Computed values

| formula | case | functional | remark | oxygen-17 quadrupolar coupling C_Q [MHz] |
|---|---|---|---|---|
| amorphous InGaZnO4 | O atom (bonded to 1 In and 3 Zn; 3.26 Å from the defect) at interstitial H (charge +1; as a hydroxyl; nearest metals Ga at 2.4 Å, Zn at 2.5 Å, Zn at 2.7 Å, Zn at 2.8 Å and Ga at 3.0 Å) | HSE06 on r2SCAN geometries | such values missed their lab check; a learned potential made the glass | 1.81 |